compound	case	functional	shortest Ti-O bond length between adsorbate and surface [Å]	shortest O-Cu bond length between adsorbate and surface [Å]	largest change in Ti-O bond length on adsorption [Å]	largest change in C-O bond length on adsorption [Å]
Ti(OiPr)4 adsorbed on bare Cu2O(111)	undissociated, 0.81 molecules/nm²	r²SCAN+rVV10	1.98	1.88	0.249	0.043